Computed values

- Mn2Fe2Ni2Pd (Imm2): PBEsol (remark: doubtful) volume 11.1 Å³ per atom
- LiRaFeF6 (P312): r2SCAN volume 15.3 Å³ per atom
- MnZrSr₂O₆ (Fm3̄m): MACE-MPA-0 (machine-learned potential) (remark: not the ground state) volume 12.9 Å³ per atom
- AgTeSe4 (P2/c): PET-OMAD-S (machine-learned potential) (remark: doubtful: it relaxed to a cell whose proportions differ from the given one's by over 8%) volume 26.5 Å³ per atom
- HgCu₂SiTe₄ (Pmn2₁): HSE06 volume 28.2 Å³ per atom
- CaRhSb2 (P4/nmm): r2SCAN volume 24.2 Å³ per atom
- ZnFeTi₄ (P4/mmm): PBEsol volume 14.7 Å³ per atom
- Al₅Cu₂Ag₂Ni (Cm): r2SCAN volume 14.9 Å³ per atom